Simulation summary

Calculations on a F–Cl defect pair (F_{O}–Cl_{O}) in corundum (Al2O3) (charge -1, spin 1/2, about C1 symmetry, nucleus: Al with 1 F at 1.80 Å, 2 O at 1.87 to 1.94 Å and 1 Cl at 2.43 Å, part of the defect and with the most spin) with r2SCAN on HSE06 geometries (remark: this charge is never the stable one; the isotropic part lacks core polarization) yield an isotropic ²⁷Al HFCC of 49.7 MHz and a ²⁷Al anisotropic hyperfine constant b (A∥ = a + 2b) of 45.3 MHz.